Computed values

crystal, system, functional, remark, result
β-Al0.5In0.25Ga1.25O3/β-Al0.25In0.25Ga1.5O3 on β-Ga2O3(−201), -, a dielectric-dependent hybrid with spin–orbit coupling, this method failed a lab check: barrier for holes, valence-band edge of β-Al0.5In0.25Ga1.25O3 above that of β-Al0.25In0.25Ga1.5O3 0.029 eV
bilayer Ni2SbSe2, -, r²SCAN+rVV10, this method failed a lab check: work of separation, ideal work of separation 0.50 J/m²
Fm-3m ScAs(100) on Fm-3m NaCl(100), -, r²SCAN+rVV10, this method failed a lab check: work of separation, work of separation W_sep 0.78 J/m²
Ni(111) on Ti-ended TiB2(0001) (aluminium diboride structure), -, r²SCAN+rVV10, this method failed its lab check, work of separation W_sep 5.49 J/m²; W_ad (capped at 2γ_metal) 4.94 J/m²; equilibrium wetting angle θ_eq 0 °
film of amorphous Pr0.6La0.4O1.09N0.27 on 4H-SiC, -, r²SCAN with hybrid band edges, a learned potential made the glass; 4f levels left out, VBO (barrier for holes) 0.513 eV
"NiSi/Si (001) Schottky contact, with segregated C", -, r²SCAN with HSE06 band edges, this method failed its lab check, n-SBH 0.56 eV; p-SBH 0.56 eV
P-62m CaP(10-10) on P-3m1 Ho2O2Se(01-11), -, r²SCAN+rVV10 with HSE06 band edges, 4f levels left out, valence-band edge of CaP above that of Ho2O2Se 1.38 eV; conduction-band edge of CaP above that of Ho2O2Se -0.56 eV
I-42d CuAlSe2(101) on P21/m TiS3(001), -, r²SCAN+rVV10, -, work of separation W_sep 0.27 J/m²; shortest nearest-neighbour distance across the interface 2.23 Å; interface dipole potential 0.11 eV
HfZn2/3C-SiC (001) Schottky contact, -, r²SCAN with HSE06 band edges, this method failed its lab check, n-SBH 0.48 eV; p-SBH 1.74 eV
β-AlIn0.25Ga0.75O3/β-Al0.25Ga1.75O3 on β-Al0.25Ga1.75O3(010), -, a dielectric-dependent hybrid with spin–orbit coupling, -, conduction-band edge of β-Al0.25Ga1.75O3 above that of β-AlIn0.25Ga0.75O3 -0.357 eV; theoretical band gap of β-AlIn0.25Ga0.75O3 5.795 eV; theoretical band gap of β-Al0.25Ga1.75O3 5.310 eV
TaN (10-11) (P-62m)/SiGe (110) (F-43m), -, r²SCAN+rVV10, -, shortest nearest-neighbour distance across the interface 1.79 Å; interface dipole potential -0.65 eV
NiAl(110) on ZrC(001) (rock salt structure), -, r²SCAN+rVV10, -, work of separation W_sep 2.29 J/m²; W_ad (capped at 2γ_metal) 2.29 J/m²; equilibrium wetting angle θ_eq 82 °; vertical distance across the interface 2.26 Å
film of amorphous Al0.5Ga0.5O1.09N0.27 on 4H-SiC, -, dielectric-dependent PBE0, a learned potential made the glass, theoretical insulator bandgap E_g 4.857 eV
CaGeN2 (110) (I-42d) with a SrY2O4 (100) (Pnma) overlayer, -, r²SCAN+rVV10 with HSE06 band edges, -, valence-band edge of SrY2O4 above that of CaGeN2 -1.47 eV; conduction-band edge of SrY2O4 above that of CaGeN2 -0.18 eV
InGaAs (In fraction 0.5625)/In0.1875Al0.8125As0.75Sb0.25 heterojunction on a (001) In0.5Ga0.5As substrate, -, HSE06 with spin–orbit coupling, -, conduction-band edge of In0.1875Al0.8125As0.75Sb0.25 above that of In0.5625Ga0.4375As 0.897 eV; valence-band edge of In0.5625Ga0.4375As above that of In0.1875Al0.8125As0.75Sb0.25 0.144 eV; theoretical band gap of In0.5625Ga0.4375As 0.608 eV; theoretical band gap of In0.1875Al0.8125As0.75Sb0.25 1.649 eV
Fm-3m Ag(100) on I4/mmm MoSi2(001), -, r²SCAN+rVV10, -, work of separation W_sep 2.17 J/m²; shortest nearest-neighbour distance across the interface 2.43 Å; ΔΦ (Ag relative to MoSi2) -0.24 eV
Si→As substitution at the Er3Si5(11-21)/Si(001) junction interface, 1.69·10¹⁴ at./cm², hybrid DFT (HSE06), a coarse k-mesh; a lone dopant may differ; an idealized interface; the same calculation in r2SCAN failed its lab check, dopant-induced shift of the electron Schottky barrier -0.06 eV
P-6m2 WN(10-10) on F-43m AlP(110), -, r²SCAN+rVV10, -, shortest nearest-neighbour distance across the interface 1.84 Å; interface dipole potential 0.50 eV
YAg/α-Ga2O3 (0001) Schottky contact, -, DFT (r2SCAN), -, interfacial energy -5.08 J/m²
Ir2P/3C-SiC (001) Schottky contact, -, DFT (r2SCAN), -, interfacial energy 1.17 J/m²
β-AlGaO3/β-Al1.5In0.25Ga0.25O3 heterojunction on a (010) β-Ga2O3 substrate, -, a dielectric-dependent hybrid with spin–orbit coupling, -, conduction-band edge of β-Al1.5In0.25Ga0.25O3 above that of β-AlGaO3 -0.137 eV; theoretical band gap of β-AlGaO3 6.116 eV; theoretical band gap of β-Al1.5In0.25Ga0.25O3 6.176 eV
film of amorphous Nd2Si2O7 on GaN, -, r²SCAN with hybrid band edges, a learned potential made the glass; this method failed a lab check: barrier for electrons; 4f levels left out, CBO (barrier for electrons) 2.571 eV
YMg (100) (Pm-3m)/Na3AgO2 (001) (Ibam), -, r²SCAN+rVV10, this method failed a lab check: work of separation, work of separation W_sep 2.31 J/m²
ZrOs2/6H-SiC (0001) Schottky contact, -, r²SCAN with HSE06 band edges, this method failed its lab check, n-SBH 0.83 eV; p-SBH 2.08 eV
Eu/ZnO (10-10) Schottky contact, -, r²SCAN with HSE06 band edges, this method failed its lab check, n-SBH -0.18 eV; p-SBH 2.68 eV
C2/m Zn2V2O7(021) on P-1 In4Sn3O12(100), -, r²SCAN+rVV10 with HSE06 band edges, -, valence-band edge of Zn2V2O7 above that of In4Sn3O12 -0.03 eV; conduction-band edge of Zn2V2O7 above that of In4Sn3O12 0.64 eV
F_i at the NiSi0.5Ge0.5(10-1)/Si0.5Ge0.5(111) interface, 1.88·10¹⁴ at./cm², DFT (r2SCAN), another sort of site lies lower; the Fermi level reaches a band edge; a lone dopant may differ; an idealized interface; this method failed its lab check, dopant-induced shift of the electron Schottky barrier 0.25 eV
Ge/Si0.25Ge0.71875Sn0.03125 heterojunction on a (001) Ge substrate, -, HSE06 with spin–orbit coupling, -, conduction-band edge of Si0.25Ge0.71875Sn0.03125 above that of Ge -0.029 eV; valence-band edge of Ge above that of Si0.25Ge0.71875Sn0.03125 0.122 eV; theoretical band gap of Ge 0.716 eV; theoretical band gap of Si0.25Ge0.71875Sn0.03125 0.809 eV
SrAgP (0001) (P6_3/mmc) with a Cu3PSe4 (010) (Pmn2_1) overlayer, -, r²SCAN+rVV10 with HSE06 band edges, -, valence-band edge of Cu3PSe4 above that of SrAgP -0.90 eV; conduction-band edge of Cu3PSe4 above that of SrAgP -0.77 eV
In4Sn3O12 (01-1) (P-1)/SnSe (111) (Cmcm), -, r²SCAN+rVV10, -, work of separation W_sep 0.77 J/m²; shortest nearest-neighbour distance across the interface 2.18 Å; interface dipole potential 0.40 eV
LaNi3 on GaN(0001), -, r²SCAN with HSE06 band edges, this method failed its lab check, n-SBH 0.64 eV; p-SBH 2.52 eV
RuSi (110) covered by Pd (111), -, r²SCAN+rVV10, -, vertical distance across the interface 2.01 Å